[r²SCAN] amorphous 1:4:1 indium-gallium-zinc oxide, O atom (bonded to 2 Ga and 1 Zn; 3.31 Å from the defect) at an O vacancy holding two H (charge +2; as one H on metal and a hydroxyl; the missing O was bonded to 2 Ga and 1 Zn; nearest metals Ga at 1.9 Å, Ga at 2.2 Å, Zn at 2.6 Å, Ga at 3.0 Å and Ga at 3.6 Å) (remark: not checked against measurements; a learned potential made the glass; without the cell's charged background, about 0.2 eV higher per unit of positive charge; with the core hole its sign may differ): initial-state O 1s core-level binding energy shift relative to the O average in the defect-free film = 0.56 eV, ΔEB(O 1s, initial state) with respect to the same site in the defect-free cell = 0.07 eV
[r²SCAN] amorphous 3:1:1 indium-gallium-zinc oxide, O atom (neighbours Ga at 1.82 Å (which has 4 O), Zn at 2.04 Å (4 O), In at 2.20 Å (6 O), In at 2.64 Å (5 O); 2.39 Å from the defect) at interstitial H (charge -1; as H on metal; nearest metals Zn at 1.9 Å, In at 1.9 Å, In at 2.1 Å, In at 3.1 Å and In at 3.2 Å) (remark: not checked against measurements; a learned potential made the glass; usually not the lowest form at this charge; includes a lasting rearrangement of the glass; without the cell's charged background, about 0.2 eV higher per unit of positive charge; with the core hole its sign may differ): initial-state O 1s core-level binding energy shift relative to the O average in the defect-free film = -0.45 eV, ΔEB(O 1s, initial state) with respect to the same site in the defect-free cell = -0.30 eV
[r²SCAN] non-crystalline Ga2O3, O atom (bonded to 3 Ga; 2.69 Å from the defect) at an O vacancy holding one H (charge +1; as H on metal; the missing O was bonded to 3 Ga; nearest metals Ga at 1.7 Å, Ga at 1.9 Å, Ga at 2.3 Å, Ga at 3.0 Å and Ga at 3.7 Å) (remark: not checked against measurements; a learned potential made the glass; without the cell's charged background, about 0.2 eV higher per unit of positive charge; with the core hole its sign may differ): initial-state O 1s core-level binding energy shift relative to the O average in the defect-free film = 0.60 eV, ΔEB(O 1s, initial state) with respect to the same site in the defect-free cell = 0.21 eV
[r²SCAN] a-InGaO (In:Ga = 1:5), O atom (bonded to 3 Ga; 2.98 Å from the defect) at an O vacancy holding two H (charge +2; as one H on metal and a hydroxyl; the missing O was bonded to 1 In and 2 Ga; nearest metals Ga at 1.8 Å, Ga at 1.9 Å, In at 2.5 Å, Ga at 3.2 Å and Ga at 3.6 Å) (remark: not checked against measurements; a learned potential made the glass; without the cell's charged background, about 0.2 eV higher per unit of positive charge; with the core hole its sign may differ): initial-state O 1s core-level binding energy shift relative to the O average in the defect-free film = -0.15 eV, ΔEB(O 1s, initial state) with respect to the same site in the defect-free cell = 0.30 eV
[r²SCAN] a-GaZnO (Ga:Zn = 5:1), O atom (bonded to 2 Ga and 1 Zn; to 3 Ga without the defect; 3.49 Å from the defect) at interstitial H (charge +1; as a hydroxyl; nearest metals Ga at 2.4 Å, Zn at 2.5 Å, Zn at 2.5 Å, Ga at 2.6 Å and Ga at 2.8 Å) (remark: not checked against measurements; a learned potential made the glass; without the cell's charged background, about 0.2 eV higher per unit of positive charge; with the core hole its sign may differ): initial-state O 1s core-level binding energy shift relative to the O average in the defect-free film = 0.33 eV, ΔEB(O 1s, initial state) with respect to the same site in the defect-free cell = 0.10 eV
[r²SCAN] amorphous 3:2:1 indium-gallium-zinc oxide, O atom (bonded to 1 In and 2 Ga; 3.84 Å from the defect) at an O vacancy holding one H (charge -1; as H on metal; the missing O was bonded to 1 In, 1 Ga and 1 Zn; nearest metals In at 1.7 Å, Ga at 1.8 Å, Ga at 2.7 Å, Ga at 3.1 Å and In at 3.7 Å) (remark: not checked against measurements; a learned potential made the glass; metals trap two of the electrons, and in HSE06 such forms are almost never as stable as charge +1; includes a lasting rearrangement of the glass; without the cell's charged background, about 0.2 eV higher per unit of positive charge; with the core hole its sign may differ): initial-state O 1s core-level binding energy shift relative to the O average in the defect-free film = 0.22 eV, ΔEB(O 1s, initial state) with respect to the same site in the defect-free cell = 0.03 eV
[r²SCAN] a-InGaO (In:Ga = 1:2), O atom (bonded to 3 Ga; 3.08 Å from the defect) at an O vacancy (charge +2; the missing O was bonded to 1 In and 2 Ga; nearest metals In at 2.4 Å, Ga at 2.5 Å, Ga at 2.6 Å, Ga at 2.8 Å and Ga at 3.2 Å) (remark: not checked against measurements; a learned potential made the glass; includes a lasting rearrangement of the glass; without the cell's charged background, about 0.2 eV higher per unit of positive charge; with the core hole its sign may differ): initial-state O 1s core-level binding energy shift relative to the O average in the defect-free film = 0.64 eV, ΔEB(O 1s, initial state) with respect to the same site in the defect-free cell = 0.29 eV
[r²SCAN] amorphous In-Ga-Zn oxide (In:Ga:Zn = 5:1:6), O atom (bonded to 2 In, 1 Ga and 1 Zn; 2.64 Å from the defect) at an O vacancy (charge 0; the missing O was bonded to 1 In, 1 Ga and 2 Zn; nearest metals Ga at 1.4 Å, Zn at 1.6 Å, Zn at 1.7 Å, In at 2.7 Å and Zn at 3.3 Å) (remark: not checked against measurements; a learned potential made the glass; with the core hole its sign may differ): initial-state O 1s core-level binding energy shift relative to the O average in the defect-free film = 0.20 eV, ΔEB(O 1s, initial state) with respect to the same site in the defect-free cell = -0.10 eV